Simulation summary

gaseous Mo(NMe2)4 (name: tetrakis(dimethylamido)molybdenum) was studied in ωB97X-D3(BJ), where its charge on the Mo atom from Hirshfeld population analysis (HPA) equals 0.64 e and its Hirshfeld charge on each NMe2 ligand equals -0.16 e.
gaseous MoCpH2 (name: (cyclopentadienyl)dihydridomolybdenum) was studied in ωB97X-D3(BJ), where its charge on the Mo atom from Hirshfeld population analysis (HPA) equals 0.41 e, its charge on the Cp moiety from Hirshfeld population analysis equals -0.01 e, its Hirshfeld charge on each terminal H atom bonded to the central Mo equals -0.20 e, its Mo Hirshfeld spin population equals 2.69, its sum of Hirshfeld atomic spin populations over the Cp ligand equals 0.23 and its Hirshfeld spin population on each terminal H atom bonded to the central Mo equals 0.04.
Within ωB97X-D3(BJ), gaseous MoSCl3⁺ (singlet, cation of: trichlorosulfidomolybdenum) is found to have a charge on the Mo atom from Hirshfeld population analysis (HPA) of 0.74 e, a charge on the S atom from Hirshfeld population analysis (HPA) of 0.12 e and a q_Hirshfeld per Cl atom of 0.04 e.
Within ωB97X-D3(BJ), gaseous MoOClI (name: chloroiodooxomolybdenum) is found to have a charge on the Mo atom from Hirshfeld population analysis (HPA) of 0.66 e, a charge on the O atom from Hirshfeld population analysis (HPA) of -0.29 e, a charge on the Cl atom from Hirshfeld population analysis (HPA) of -0.22 e, a charge on the I atom from Hirshfeld population analysis (HPA) of -0.16 e, a Mo Hirshfeld spin population of 1.85 and an O Hirshfeld spin population of -0.06.
Within ωB97X-D3(BJ), gaseous MoO2ClI⁻ (doublet, anion of: chloroiododioxomolybdenum) is found to have a charge on the Mo atom from Hirshfeld population analysis (HPA) of 0.60 e, a q_Hirshfeld per O atom of -0.45 e, a charge on the Cl atom from Hirshfeld population analysis (HPA) of -0.36 e, a charge on the I atom from Hirshfeld population analysis (HPA) of -0.35 e, a Mo Hirshfeld spin population of 0.78 and an integrated spin density on each O atom (Hirshfeld partitioning) of 0.03.
Within ωB97X-D3(BJ), gaseous Mo(PF3)3⁺ (doublet, cation of: tris(trifluorophosphine)molybdenum) is found to have a charge on the Mo atom from Hirshfeld population analysis (HPA) of 0.49 e, a least positive Hirshfeld charge on one trifluorophosphine ligand of 0.14 e, a most positive Hirshfeld charge on one trifluorophosphine ligand of 0.19 e, a Mo Hirshfeld spin population of 0.80, a lowest Hirshfeld spin population on one trifluorophosphine ligand of 0.06 and a highest Hirshfeld spin population on one trifluorophosphine ligand of 0.08.
gaseous MoO2S⁺ (doublet, cation of: dioxosulfidomolybdenum) was studied in ωB97X-D3(BJ), where its charge on the Mo atom from Hirshfeld population analysis (HPA) equals 1.20 e, its q_Hirshfeld per O atom equals -0.19 e, its charge on the S atom from Hirshfeld population analysis (HPA) equals 0.18 e, its Mo Hirshfeld spin population equals -0.05, its integrated spin density on each O atom (Hirshfeld partitioning) equals 0.06 and its S Hirshfeld spin population equals 0.94.
Within ωB97X-D3(BJ), gaseous MoCp(allyl)⁺ (quartet, cation of: (allyl)(cyclopentadienyl)molybdenum) (remark: a ground state's spin is unsure) is found to have a charge on the Mo atom from Hirshfeld population analysis (HPA) of 0.65 e, a charge on the Cp moiety from Hirshfeld population analysis of 0.24 e, a sum of Hirshfeld atomic charges over the allyl ligand of 0.11 e, a Mo Hirshfeld spin population of 2.62, a sum of Hirshfeld atomic spin populations over the Cp ligand of 0.20 and a Hirshfeld spin population on the allyl ligand of 0.18.